First-principles data

N2O* → N2* + O* on acac-precovered Mo(110) (2.3 acac/nm²) (1.75 nm² cell, acac: acetylacetonate) was studied in optB88-vdW//rev-vdW-DF2 (remark: the same calculation in rev-vdW-DF2 missed its lab check on clean surfaces' barriers; the layer rearranges into a higher form than its reference, and a lower one may exist; an adsorbed state may be short-lived; it may split as it lands; the layer has a lower arrangement that the search missed), where its forward barrier E_a,fwd, referenced to the adsorbed reactant equals 0.00 eV.

CH2CC(a) → CHCC(a) + H(a) on CoSi2(110)-Co/Si was studied in RPBE//rev-vdW-DF2, where its forward barrier E_a,fwd, referenced to the adsorbed reactant equals 0.86 eV.

the reaction Ir(CH2CHCHCH2)(Cp)* → Ir(CH2CHCCH2)(Cp)* + H* on Ir(211) precovered with 1.6 (Cp) per nm² (1.82 nm² cell) was studied in r²SCAN+rVV10//rev-vdW-DF2 (remark: the same calculation in rev-vdW-DF2 missed its lab check on clean surfaces' barriers), where its forward barrier E_a,fwd, referenced to the adsorbed reactant equals 0.90 eV and its E_a,app (from the gas-phase reactant) equals -3.40 eV.

the elementary step *HF → *F + *H on the Al-terminated (10-11) surface of Ni2Al3 was studied in RPBE//rev-vdW-DF2, where its forward barrier E_a,fwd, referenced to the adsorbed reactant equals 0.09 eV and its E_a,app (from the gas-phase reactant) equals -0.05 eV.

Within r²SCAN+rVV10//rev-vdW-DF2, the reaction Rh(CH2CHCHCH2)(Cp)* → Rh(cyclo[CCHCHCHCH])(CH2CHCHCH2)* + H* on Rh(111) (remark: the same calculation in rev-vdW-DF2 missed its lab check; an adsorbate's ring lies on the surface, and has nearly left its metal; the slab's lower magnetic state isn't used) is found to have a forward barrier E_a,fwd, referenced to the adsorbed reactant of 0.54 eV.

SiH2I2* → SiHI2* + H* on the Mo/Si-terminated (110) surface of tetragonal MoSi2 was studied in rev-vdW-DF2 (remark: this method missed its lab check; it probably has a faster way to split), where its forward barrier E_a,fwd, referenced to the adsorbed reactant equals 0.55 eV and its E_a,app (from the gas-phase reactant) equals -2.29 eV.

CH3CH2OH(ads) → CH2CH2OH(ads) + H(ads) on the Pt(111) surface was studied in RPBE//rev-vdW-DF2 (remark: the reactant is unbound in this method, so this means little), where its forward barrier E_a,fwd, referenced to the adsorbed reactant equals 1.04 eV.

Within RPBE//rev-vdW-DF2, the reaction Ni(iPr-dad)* → Ni(CH3CH(CH3)NCHCHNC(CH3)CH3)* + H* on Ni/Si-terminated NiSi(010) (axes b < a < c) (iPr-dad: 1,4-diisopropyl-1,4-diazabutadiene) (remark: the surface itself rearranges; may include a sideways shift of the top layer, which this method favours) is found to have a forward barrier E_a,fwd, referenced to the adsorbed reactant of 1.00 eV.

the reaction cyclo[CH(CH3)CH2N(CH3)2SiO]* → SiOCH(CH2N(CH3)2)(CH3)* on Ni(111) was studied in r²SCAN+rVV10//rev-vdW-DF2 (remark: the same calculation in rev-vdW-DF2 missed its lab check; the surface itself rearranges; further bonds break past the saddle), where its forward barrier E_a,fwd, referenced to the adsorbed reactant equals 2.61 eV.

Within r²SCAN+rVV10//rev-vdW-DF2, the reaction Al(Me-amd)(CH3)* → Al(CH3)* + Me-amd* on Al/Cu-terminated θ-CuAl2(101) (Me-amd: N,N'-dimethylacetamidinate) (remark: the same calculation in rev-vdW-DF2 missed its lab check) is found to have a forward barrier E_a,fwd, referenced to the adsorbed reactant of 0.56 eV.

the reaction Ni(CH2CHCH2)(Cp)* → Ni(Cp)* + CH2CHCH2* on Al/Ni-terminated NiAl(110) precovered with 2.1 CH3CH(CH2)CH3 per nm² (0.94 nm² cell) was studied in optB88-vdW//rev-vdW-DF2 (remark: the same calculation in rev-vdW-DF2 missed its lab check on clean surfaces' barriers; the path may rise further; only an estimate, as no saddle converged), where its forward barrier E_a,fwd, referenced to the adsorbed reactant equals 0.68 eV and its E_a,app (from the gas-phase reactant) equals -0.20 eV.

Within RPBE//rev-vdW-DF2, the reaction Ru(C2H5)Cp(CO)2* → RuCp(CO)2* + C2H5* on Ru(10-15) precovered with 4.1 C2H5 per nm² (A = 1.69 nm²) (remark: the reactant is unbound in this method, so this means little) is found to have a forward barrier E_a,fwd, referenced to the adsorbed reactant of 0.75 eV.